Calculated properties

harmonic transition-state theory on RPBE//rev-vdW-DF2 run on surface step H2O* + I* ⟶ HI* + OH* on θ-CuAl2(001) terminated by Al finished: log10 of the forward reaction rate per site in s⁻¹ at unit coverages and 200 °C = 4.9, log10 of the forward reaction rate per site in s⁻¹ at unit coverages and 300 °C = 6.2, log10 of the forward reaction rate per site in s⁻¹ at unit coverages and 400 °C = 7.1, log10 of the reverse reaction rate per site in s⁻¹ at unit coverages and 300 °C = 9.7
harmonic transition-state theory on optB88-vdW//rev-vdW-DF2 run on the reaction SiClI3* → SiClI2* + I* on Si-terminated NbSi2(10-12) (remark: the same calculation in rev-vdW-DF2 missed its lab check on barriers; the surface itself rearranges) finished: log10 of the forward rate constant in s⁻¹ at 200 °C = 12.1, log10 of the forward rate constant in s⁻¹ at 300 °C = 12.2, log10 of the forward rate constant in s⁻¹ at 400 °C = 12.3, log10 of the reverse reaction rate per site in s⁻¹ at unit coverages and 300 °C = -1.5, common logarithm of the reaction probability per molecule striking the surface from the gas at 300 °C = 0.0
harmonic transition-state theory on optB88-vdW//rev-vdW-DF2 run on Ni(PF3)4* → Ni(PF3)3* + PF3* on Ni/Si-terminated NiSi(111) with 13.0 Si/nm² preadsorbed, 1.54 nm² cell (remark: the same calculation in rev-vdW-DF2 missed its lab check on clean surfaces' barriers; the surface itself rearranges; the search may have missed a lower arrangement of the layer) finished: log10 of the forward rate constant in s⁻¹ at 200 °C = 5.6, log10 of the forward rate constant in s⁻¹ at 300 °C = 6.9, log10 of the forward rate constant in s⁻¹ at 400 °C = 7.8, log10 of the reverse reaction rate per site in s⁻¹ at unit coverages and 300 °C = 3.2, common logarithm of the reaction probability per molecule striking the surface from the gas at 300 °C = -4.4
harmonic transition-state theory on RPBE//rev-vdW-DF2 run on elementary step Ru(PF3)* → Ru* + PF3* over the (0001) facet of ruthenium with phosphorus preadsorbed at 5.9 atoms nm⁻², 1.02 nm² cell (remark: the surface itself rearranges; the barrier may be too low, as DFT didn't follow the whole path) finished: log10 of the forward rate constant in s⁻¹ at 200 °C = -0.7, log10 of the forward rate constant in s⁻¹ at 300 °C = 1.8, log10 of the forward rate constant in s⁻¹ at 400 °C = 3.6
harmonic transition-state theory on optB88-vdW//rev-vdW-DF2 run on elementary step IrO(acac)* → O* + Ir(acac)* over Ir(211), acac: acetylacetonate (remark: the same calculation in rev-vdW-DF2 missed its lab check on barriers; the barrier may be too low, as DFT didn't follow the whole path) finished: log10 of the forward rate constant in s⁻¹ at 200 °C = 7.3, log10 of the forward rate constant in s⁻¹ at 300 °C = 8.4, log10 of the forward rate constant in s⁻¹ at 400 °C = 9.1, log10 of the reverse reaction rate per site in s⁻¹ at unit coverages and 300 °C = 5.0
harmonic transition-state theory on optB88-vdW//rev-vdW-DF2 run on SiCl2* → SiCl* + Cl* on the Si-terminated Mo3Si(110) surface (remark: the same calculation in rev-vdW-DF2 missed its lab check on barriers) finished: log10 of the forward rate constant in s⁻¹ at 200 °C = 8.1, log10 of the forward rate constant in s⁻¹ at 300 °C = 8.9, log10 of the forward rate constant in s⁻¹ at 400 °C = 9.5, log10 of the reverse reaction rate per site in s⁻¹ at unit coverages and 300 °C = 9.0, common logarithm of the reaction probability per molecule striking the surface from the gas at 300 °C = 0.0
harmonic transition-state theory on rev-vdW-DF2 run on elementary step SiBr3N(CH3)2* → SiBr2N(CH3)2* + Br* over the silicon-terminated (021) facet of C49-phase TiSi2 (axis convention a < c < b) (remark: this method missed its lab check on barriers) finished: log10 of the forward rate constant in s⁻¹ at 200 °C = 9.0, log10 of the forward rate constant in s⁻¹ at 300 °C = 9.6, log10 of the forward rate constant in s⁻¹ at 400 °C = 10.0, log10 of the reverse reaction rate per site in s⁻¹ at unit coverages and 300 °C = -1.4, common logarithm of the reaction probability per molecule striking the surface from the gas at 300 °C = -2.7
harmonic transition-state theory on rev-vdW-DF2 run on reaction MoO2(acac)* → MoO(acac)* + O* on Mo(111), acac: acetylacetonate (remark: this method missed its lab check on barriers) finished: log10 of the forward rate constant in s⁻¹ at 200 °C = 5.4, log10 of the forward rate constant in s⁻¹ at 300 °C = 6.7, log10 of the forward rate constant in s⁻¹ at 400 °C = 7.6, log10 of the reverse reaction rate per site in s⁻¹ at unit coverages and 300 °C = 5.6
harmonic transition-state theory on RPBE//rev-vdW-DF2 run on the reaction Mo((CH3)3CNH)N* → MoN* + (CH3)3CNH* on Mo/N-terminated β-Mo2N(001) (remark: no saddle, as the path falls straight to the products) finished: log10 of the forward rate constant in s⁻¹ at 200 °C = -1.2, log10 of the forward rate constant in s⁻¹ at 300 °C = 1.1, log10 of the forward rate constant in s⁻¹ at 400 °C = 2.7, log10 of the reverse reaction rate per site in s⁻¹ at unit coverages and 300 °C = 10.1
harmonic transition-state theory on RPBE//rev-vdW-DF2 run on the reaction Al(acac)I* → Al(acac)* + I* on Al/Sc-terminated Al3Sc(111), acac: acetylacetonate finished: log10 of the forward rate constant in s⁻¹ at 200 °C = 13.0, log10 of the forward rate constant in s⁻¹ at 300 °C = 13.1, log10 of the forward rate constant in s⁻¹ at 400 °C = 13.1, log10 of the reverse reaction rate per site in s⁻¹ at unit coverages and 300 °C = 6.7
harmonic transition-state theory on RPBE//rev-vdW-DF2 run on SiH2CH3* → SiHCH3* + H* on the Si-terminated TaSi2(10-12) surface (remark: further bonds break past the saddle) finished: log10 of the forward rate constant in s⁻¹ at 200 °C = 12.9, log10 of the forward rate constant in s⁻¹ at 300 °C = 13.0, log10 of the forward rate constant in s⁻¹ at 400 °C = 13.0
harmonic transition-state theory on rev-vdW-DF2 run on splitting of SiH3SiH2SiH2* into SiH2SiH2* and SiH3* on the tetragonal MoSi2(112) surface with silicon as the outermost layer (remark: this method missed its lab check on barriers) finished: log10 of the forward rate constant in s⁻¹ at 200 °C = 3.9, log10 of the forward rate constant in s⁻¹ at 300 °C = 5.3, log10 of the forward rate constant in s⁻¹ at 400 °C = 6.3, log10 of the reverse reaction rate per site in s⁻¹ at unit coverages and 300 °C = -2.0
harmonic transition-state theory on optB88-vdW//rev-vdW-DF2 run on CH2N(CH2)CHC(CH2)O(a) → CH2NCHC(CH2)O(a) + CH2(a) on the copper (111) surface (remark: the same calculation in rev-vdW-DF2 missed its lab check on barriers) finished: log10 of the forward rate constant in s⁻¹ at 200 °C = -1.3, log10 of the forward rate constant in s⁻¹ at 300 °C = 1.4, log10 of the forward rate constant in s⁻¹ at 400 °C = 3.3, log10 of the reverse reaction rate per site in s⁻¹ at unit coverages and 300 °C = 5.1
harmonic transition-state theory on rev-vdW-DF2 run on loss of one H atom from adsorbed CH2C(O)CHCO to the Co(0001) surface, leaving CHC(O)CHCO* and H* (remark: this method missed its lab check on barriers) finished: log10 of the forward rate constant in s⁻¹ at 200 °C = 6.2, log10 of the forward rate constant in s⁻¹ at 300 °C = 7.4, log10 of the forward rate constant in s⁻¹ at 400 °C = 8.3, log10 of the reverse reaction rate per site in s⁻¹ at unit coverages and 300 °C = 9.1
harmonic transition-state theory on optB88-vdW//rev-vdW-DF2 run on WOF4* + BH2* → WOF3* + BH2F* on W(110) (remark: the same calculation in rev-vdW-DF2 missed its lab check on barriers) finished: log10 of the forward reaction rate per site in s⁻¹ at unit coverages and 200 °C = 4.2, log10 of the forward reaction rate per site in s⁻¹ at unit coverages and 300 °C = 5.7, log10 of the forward reaction rate per site in s⁻¹ at unit coverages and 400 °C = 6.7, log10 of the reverse reaction rate per site in s⁻¹ at unit coverages and 300 °C = 1.4
harmonic transition-state theory on optB88-vdW//rev-vdW-DF2 run on surface reaction NH2CH2CH2NH_ads → NH2CH2CH2N_ads + H_ads on NiAl(110), Al/Ni termination (remark: the same calculation in rev-vdW-DF2 missed its lab check on barriers) finished: log10 of the forward rate constant in s⁻¹ at 200 °C = 4.4, log10 of the forward rate constant in s⁻¹ at 300 °C = 6.0, log10 of the forward rate constant in s⁻¹ at 400 °C = 7.1, log10 of the reverse reaction rate per site in s⁻¹ at unit coverages and 300 °C = 3.1
harmonic transition-state theory on rev-vdW-DF2 run on decomposition CH3CH* → CH2CH* + H* over Al-terminated γ-TiAl(110) (remark: this method missed its lab check on barriers) finished: log10 of the forward rate constant in s⁻¹ at 200 °C = 3.0, log10 of the forward rate constant in s⁻¹ at 300 °C = 4.7, log10 of the forward rate constant in s⁻¹ at 400 °C = 5.9, log10 of the reverse reaction rate per site in s⁻¹ at unit coverages and 300 °C = 4.6
harmonic transition-state theory on rev-vdW-DF2 run on surface reaction CH3C(CH)O(ads) + O(ads) → CH3C(C)O(ads) + OH(ads) on Ni(111) (remark: this method missed its lab check on barriers) finished: log10 of the forward reaction rate per site in s⁻¹ at unit coverages and 200 °C = 0.5, log10 of the forward reaction rate per site in s⁻¹ at unit coverages and 300 °C = 2.7, log10 of the forward reaction rate per site in s⁻¹ at unit coverages and 400 °C = 4.2, log10 of the reverse reaction rate per site in s⁻¹ at unit coverages and 300 °C = 4.2
harmonic transition-state theory on rev-vdW-DF2 run on reaction Ru(dmbd)(CO)3* → Ru(CH3C(CH2)C(CH2)CH2)(CO)3* + H* on Ru/Si-terminated CsCl-type RuSi(110), dmbd: 2,3-dimethylbutadiene (remark: this method missed its lab check on barriers) finished: log10 of the forward rate constant in s⁻¹ at 200 °C = 2.5, log10 of the forward rate constant in s⁻¹ at 300 °C = 4.2, log10 of the forward rate constant in s⁻¹ at 400 °C = 5.5, log10 of the reverse reaction rate per site in s⁻¹ at unit coverages and 300 °C = -4.4, common logarithm of the reaction probability per molecule striking the surface from the gas at 300 °C = -6.6
harmonic transition-state theory on rev-vdW-DF2 run on reaction Al(iPr-amd)Cl* → Al(iPr-amd)* + Cl* on Al/Co-terminated CoAl(110), iPr-amd: N,N'-diisopropylacetamidinate (remark: this method missed its lab check on barriers; the program warned about an electronic state) finished: log10 of the forward rate constant in s⁻¹ at 200 °C = 11.6, log10 of the forward rate constant in s⁻¹ at 300 °C = 11.8, log10 of the forward rate constant in s⁻¹ at 400 °C = 11.9, log10 of the reverse reaction rate per site in s⁻¹ at unit coverages and 300 °C = 10.4
harmonic transition-state theory on r2SCAN+rVV10//rev-vdW-DF2 run on conversion of the ring species cyclo[CH2CH2CH2CH2CH2CH2]* to cyclo[CH2CH2CH2CH2CH2CH]* with release of H* onto Rh(211) (remark: the same calculation in rev-vdW-DF2 missed its lab check on barriers; the slab's lower magnetic state isn't used) finished: log10 of the forward rate constant in s⁻¹ at 200 °C = 9.1, log10 of the forward rate constant in s⁻¹ at 300 °C = 9.7, log10 of the forward rate constant in s⁻¹ at 400 °C = 10.2, log10 of the reverse reaction rate per site in s⁻¹ at unit coverages and 300 °C = 6.3, common logarithm of the reaction probability per molecule striking the surface from the gas at 300 °C = 0.0
harmonic transition-state theory on rev-vdW-DF2 run on CH3CCH* → CH3CC* + H* on the Al-terminated Al3Ta(110) surface (remark: this method missed its lab check on barriers) finished: log10 of the forward rate constant in s⁻¹ at 200 °C = 1.5, log10 of the forward rate constant in s⁻¹ at 300 °C = 3.6, log10 of the forward rate constant in s⁻¹ at 400 °C = 5.1, log10 of the reverse reaction rate per site in s⁻¹ at unit coverages and 300 °C = 7.7, common logarithm of the reaction probability per molecule striking the surface from the gas at 300 °C = -0.1
harmonic transition-state theory on rev-vdW-DF2 run on elementary step CH3OH* + * → CH3* + OH* on Si-terminated CoSi2(111) (remark: this method missed its lab check on barriers) finished: log10 of the forward rate constant in s⁻¹ at 200 °C = 3.4, log10 of the forward rate constant in s⁻¹ at 300 °C = 5.3, log10 of the forward rate constant in s⁻¹ at 400 °C = 6.7, log10 of the reverse reaction rate per site in s⁻¹ at unit coverages and 300 °C = -6.2, common logarithm of the reaction probability per molecule striking the surface from the gas at 300 °C = -6.4
harmonic transition-state theory on r2SCAN+rVV10//rev-vdW-DF2 run on adsorbed-state dissociation Rh(CH3C(O)CC(CH3)O)* → Rh* + CH3C(O)CC(CH3)O* on RhAl(110) terminated by both Al and Rh (remark: the same calculation in rev-vdW-DF2 missed its lab check on barriers) finished: log10 of the forward rate constant in s⁻¹ at 200 °C = 10.3, log10 of the forward rate constant in s⁻¹ at 300 °C = 10.8, log10 of the forward rate constant in s⁻¹ at 400 °C = 11.1, log10 of the reverse reaction rate per site in s⁻¹ at unit coverages and 300 °C = 11.0
harmonic transition-state theory on optB88-vdW//rev-vdW-DF2 run on the reaction CH3CH* → CH3C* + H* on Al/Ir-terminated IrAl(110) (remark: the same calculation in rev-vdW-DF2 missed its lab check on barriers) finished: log10 of the forward rate constant in s⁻¹ at 200 °C = 8.0, log10 of the forward rate constant in s⁻¹ at 300 °C = 8.9, log10 of the forward rate constant in s⁻¹ at 400 °C = 9.6, log10 of the reverse reaction rate per site in s⁻¹ at unit coverages and 300 °C = 2.7
harmonic transition-state theory on rev-vdW-DF2 run on splitting of SiIN(CH3)2* into N(CH3)2* and SiI* on the tetragonal WSi2(112) surface with silicon as the outermost layer (remark: this method missed its lab check on barriers) finished: log10 of the forward rate constant in s⁻¹ at 200 °C = 12.4, log10 of the forward rate constant in s⁻¹ at 300 °C = 12.5, log10 of the forward rate constant in s⁻¹ at 400 °C = 12.6, log10 of the reverse reaction rate per site in s⁻¹ at unit coverages and 300 °C = 10.5
harmonic transition-state theory on r2SCAN+rVV10//rev-vdW-DF2 run on the reaction CH3C(O)CHC(CH2)O* → CH3C(O)CHCCH2* + O* on Si-terminated IrSi(011) (axes b < a < c) (remark: the same calculation in rev-vdW-DF2 missed its lab check on barriers) finished: log10 of the forward rate constant in s⁻¹ at 200 °C = -2.3, log10 of the forward rate constant in s⁻¹ at 300 °C = 0.6, log10 of the forward rate constant in s⁻¹ at 400 °C = 2.7, log10 of the reverse reaction rate per site in s⁻¹ at unit coverages and 300 °C = 9.5
harmonic transition-state theory on optB88-vdW//rev-vdW-DF2 run on the reaction Al(C2H5)2(acac)* → Al(C2H5)2* + acac* on Al-terminated RuAl(100), acac: acetylacetonate (remark: the same calculation in rev-vdW-DF2 missed its lab check on barriers; only an estimate, as no saddle converged) finished: log10 of the forward rate constant in s⁻¹ at 200 °C = -5.3, log10 of the forward rate constant in s⁻¹ at 300 °C = -1.9, log10 of the forward rate constant in s⁻¹ at 400 °C = 0.5, log10 of the reverse reaction rate per site in s⁻¹ at unit coverages and 300 °C = 11.3, common logarithm of the reaction probability per molecule striking the surface from the gas at 300 °C = 0.0
harmonic transition-state theory on optB88-vdW//rev-vdW-DF2 run on decomposition of adsorbed CHCHCHCHC to adsorbed CHCHCHC and adsorbed CH on N/Ti-terminated TiN(100) (remark: the same calculation in rev-vdW-DF2 missed its lab check on barriers) finished: log10 of the forward rate constant in s⁻¹ at 200 °C = 0.5, log10 of the forward rate constant in s⁻¹ at 300 °C = 2.6, log10 of the forward rate constant in s⁻¹ at 400 °C = 4.1, log10 of the reverse reaction rate per site in s⁻¹ at unit coverages and 300 °C = 9.9
harmonic transition-state theory on r2SCAN+rVV10//rev-vdW-DF2 run on the reaction Ta(NH3)F4* → Ta(NH2)F4* + H* on N-terminated ε-TaN(10-11) (remark: the same calculation in rev-vdW-DF2 missed its lab check on barriers) finished: log10 of the forward rate constant in s⁻¹ at 200 °C = 0.6, log10 of the forward rate constant in s⁻¹ at 300 °C = 2.6, log10 of the forward rate constant in s⁻¹ at 400 °C = 4.0, log10 of the reverse reaction rate per site in s⁻¹ at unit coverages and 300 °C = -7.3
harmonic transition-state theory on optB88-vdW//rev-vdW-DF2 run on the reaction AlClF* → AlCl* + F* on Al-terminated Al3Ti(110) (remark: the same calculation in rev-vdW-DF2 missed its lab check on barriers) finished: log10 of the forward rate constant in s⁻¹ at 200 °C = 6.9, log10 of the forward rate constant in s⁻¹ at 300 °C = 8.0, log10 of the forward rate constant in s⁻¹ at 400 °C = 8.8, log10 of the reverse reaction rate per site in s⁻¹ at unit coverages and 300 °C = 12.0
harmonic transition-state theory on optB88-vdW//rev-vdW-DF2 run on HBr* → Br* + H* on Si-terminated Mo5Si3(110) (remark: the same calculation in rev-vdW-DF2 missed its lab check on barriers; no saddle was found on the path) finished: log10 of the forward rate constant in s⁻¹ at 200 °C = 12.9, log10 of the forward rate constant in s⁻¹ at 300 °C = 13.0, log10 of the forward rate constant in s⁻¹ at 400 °C = 13.1, log10 of the reverse reaction rate per site in s⁻¹ at unit coverages and 300 °C = -3.1, common logarithm of the reaction probability per molecule striking the surface from the gas at 300 °C = 0.0